Calculated properties

According to LDA, Fe3Co5 (Cmmm) has a lowest ω_opt(Γ) (< 0 if imaginary) of 96.83 cm⁻¹.
At the r2SCAN level, Cu4MnS5 (I-4) (-1% biaxial strain in the (001) plane) (remark: doubtful: the smearing may have much effect on the result) shows a net magnetic moment μ of 0.11 μB per atom.
According to r2SCAN, Zn5Cd (P-62m) has a theoretical density of 7.838 g/cm³, a mean distance to the closest neighbouring atom of 2.727 Å, a lattice parameter a of 4.944 Å, a lattice parameter c of 4.396 Å and an average nearest-neighbor distance at the 12-coordinate Cd site of 2.853 Å.
According to rev-vdW-DF2, AlSCl (R3m) has a median energy of optical excitations of 7.582 eV.
At the MN12-SX level, ULi4K2O6 (P-3m1) shows a calculated electronic band gap of 4.12 eV.
At the r2SCAN level, CrMo5N6 (C2/m) shows a formation enthalpy of -0.35 eV/atom.
According to SCAN+rVV10, Pt4B (R-3m) has a density of states within about 0.2 eV of the Fermi energy of 0.608 states/eV per atom.
According to PBE0, Ag2ScAsS4 (P2/m) has a calculated electronic band gap of 1.46 eV.
At the r2SCAN level, PtPd2Yb (P4/mmm) (-0.8% biaxial strain in the (001) plane) (remark: doubtful) shows a lattice parameter c of 4.056 Å, a mean distance to the closest neighbouring atom of 2.873 Å and a distance from ytterbium to the closest atom in its first coordination shell of 2.873 Å.
At the r2SCAN level, In2Pd5Sc (I4/mmm) shows a calculated electronic band gap of 0.00 eV.
At the PBEsol level, Gd3S2F4 (I4/mmm) (-3% uniaxial strain along [001]) (remark: doubtful: the average over energy may be far from the value at the Fermi level itself, and can even change the other way) shows a density of states within about 0.2 eV of the Fermi energy of 2.531 states/eV per atom.
At the PBEsol level, TaPdF6 (Fm-3m) shows a density of states within about 0.2 eV of the Fermi energy of 1.026 states/eV per atom.
At the r2SCAN level, CrMo4Si3 (I4/mcm) (+1% biaxial strain in the (100) plane, other dimensions held) shows a density of states within about 0.4 eV of the Fermi energy of 0.677 states/eV per atom, an elastic strain energy of 4.770 meV per atom and an average in-plane stress (σ_xx + σ_yy)/2 (tensile > 0) of 5.639 GPa.
According to HSE06, RuPt4NiGe4 (Amm2) has an atomic volume of 15.2 Å^3/atom.
At the B1WC level, TaGaSrO5 (C2/c) shows a calculated minimum direct band gap of 5.051 eV.
According to PBEsol+DMFT, Ni2ZrSb2 (I4/mmm) has a maximum long-time d-shell magnetic moment in the paramagnetic phase of 0.044 μ_B, a largest instantaneous d-electron local moment of 0.935 μ_B and a ratio of the quasiparticle effective mass to the band mass of 1.163.
At the r2SCAN level, InPt2Y2 (P4/mbm) (+3% biaxial strain in the (001) plane) (remark: doubtful) shows a density of states within about 0.2 eV of the Fermi energy of 0.453 states/eV per atom.
At the r2SCAN level, GaInB2N4 (P3m1) shows a lowest ω_opt(Γ) (< 0 if imaginary) of 72.90 cm⁻¹.
At the r2SCAN level, SrAuAgO2 (C2/c) shows a calculated electronic band gap of 1.88 eV.
According to r2SCAN+D3(BJ), C12H7NO3 (P-1) (at 1 GPa) has a calculated minimum direct band gap of 2.143 eV.
At the HSE06+D3(BJ) level, In3Se4 (R-3m) (at 1 GPa) shows a calculated electronic band gap of 0.00 eV. Experimentally, In3Se4 (phase not stated) has an optical gap of 0.55 eV (approximate, self-doped n-type).
According to BLYP, ZrBiLaCaO6 (R3) (on the lattice of SrLaBiZrO6) has a calculated electronic band gap of 3.48 eV.
At the r2SCAN level, NaBa4Ta3O12 (Im-3m) shows a CBM effective mass of 0.83 m_e.
According to HSE12, GdSbO4 (I4_1/a) (remark: doubtful) has a directional harmonic mean hole mass ⟨1/m_h*⟩⁻¹ of 1.275 m_e.